HSE06 on r²SCAN geometries run on Ag interstitial in a-GeSe2, midgap Fermi level (remark: not checked against measurements; a learned potential made the glass; no lower charge was tried; the guest binds to a flaw of the glass in some cells) finished: energetically favoured charge state = -1 e
HSE06 on r²SCAN geometries run on hexagonal gallium nitride (GaN) in P63mc, interstitial Li at the perfect basal screw dislocation, Burgers vector 1/3⟨11-20⟩, line along ⟨11-20⟩, core structure: shuffle set, in the middle of a six-membered ring, one defect per 12.7 Å of line (remark: not checked against measurements) finished: thermodynamically stable defect charge state at the core, midgap Fermi level = 1 e, ground-state charge of the defect in bulk material away from the dislocation, EF at the middle of the band gap = 1 e, (+1/0) transition level above the bulk valence band maximum for the defect at the dislocation core = 2.28 eV, (0/-1) transition level above the bulk valence band maximum for the defect at the dislocation core = 2.39 eV
PBEsol on r²SCAN geometries run on Co interstitial in a-As2Se3, midgap Fermi level (remark: the same calculation in r2SCAN missed its lab check; a learned potential made the glass; the guest binds to a flaw of the glass in some cells; this method may prefer other sites) finished: energetically favoured charge state = 0.00 e
HSE06 on r²SCAN geometries run on hexagonal aluminum nitride (AlN) in P63mc, interstitial C at the threading edge (a-type) dislocation, Burgers vector 1/3⟨11-20⟩, line along [0001], glide plane (1-100), core structure: 4 ring, one defect per 10.0 Å of line (remark: not checked against measurements) finished: thermodynamically stable defect charge state at the core, midgap Fermi level = 0.00 e, ground-state charge of the defect in bulk material away from the dislocation, EF at the middle of the band gap = 0.00 e, (+2/+1) transition level above the bulk valence band maximum for the defect at the dislocation core = 2.59 eV, (+1/0) transition level above the bulk valence band maximum for the defect at the dislocation core = 2.66 eV, (0/-1) transition level above the bulk valence band maximum for the defect at the dislocation core = 2.85 eV, (-1/-2) transition level above the bulk valence band maximum for the defect at the dislocation core = 3.56 eV
DD-PBE0 on r²SCAN geometries run on Ru interstitial in a-TiSi2O6, midgap Fermi level (remark: not checked against measurements; a learned potential made the glass; a higher charge may be more stable) finished: energetically favoured charge state = 2 e
HSE06 on r²SCAN geometries run on Cs interstitial in a-Si2N2O, midgap Fermi level (remark: not checked against measurements; a learned potential made the glass; the guest binds to a flaw of the glass in some cells) finished: energetically favoured charge state = 1 e
r2SCAN run on Rh interstitial in a-GeS2, midgap Fermi level (remark: not checked against measurements; a learned potential made the glass; no lower charge was tried; the guest binds to a flaw of the glass in some cells) finished: energetically favoured charge state = -1 e
HSE06 on r²SCAN geometries run on In interstitial in a-Zn2SiO4, midgap Fermi level (remark: not checked against measurements; a learned potential made the glass) finished: energetically favoured charge state = 3 e
DD-PBE0 on r²SCAN geometries run on extra Sr atom in hydrogenated amorphous silicon carbide (SiC:H) with 42% H, midgap Fermi level (remark: not checked against measurements; the glass is a bond-switching model; no lower charge was tried) finished: energetically favoured charge state = 0.00 e
DD-PBE0 on r²SCAN geometries run on an extra Mo atom in amorphous Na2Si2O5, Fermi level at mid-gap (remark: not checked against measurements; a learned potential made the glass; a higher charge may be more stable) finished: energetically favoured charge state = 2 e
HSE06 on r²SCAN geometries run on InP in F-43m, Fe on In's site at the P core of the 30° Shockley partial, Burgers vector 1/6⟨112⟩, line along ⟨110⟩, glide plane (111), core structure: glide set, with its core atoms paired along the line, one defect per 16.7 Å of line (remark: not checked against measurements) finished: thermodynamically stable defect charge state at the core, midgap Fermi level = -1 e, ground-state charge of the defect in bulk material away from the dislocation, EF at the middle of the band gap = -1 e, 0/-1 charge-state transition energy in the bulk crystal, away from the dislocation, referenced to the bulk valence band edge = 0.62 eV
HSE06 on r²SCAN geometries run on cubic gallium antimonide (GaSb) in F-43m, Cd on Ga's site at the Sb core of the 90° Shockley partial, Burgers vector 1/6⟨112⟩, line along ⟨110⟩, glide plane (111), core structure: glide set, with the double-period reconstruction, one defect per 17.3 Å of line (remark: not checked against measurements; an electronic state is unsure) finished: thermodynamically stable defect charge state at the core, midgap Fermi level = -1 e, ground-state charge of the defect in bulk material away from the dislocation, EF at the middle of the band gap = -1 e
HSE06 on r²SCAN geometries run on Ni interstitial in a-MgAl2O4, midgap Fermi level (remark: not checked against measurements; a learned potential made the glass) finished: energetically favoured charge state = 1 e
HSE06 on r²SCAN geometries run on an extra K atom in amorphous Ta3N5, Fermi level at mid-gap (remark: not checked against measurements; a learned potential made the glass) finished: energetically favoured charge state = 1 e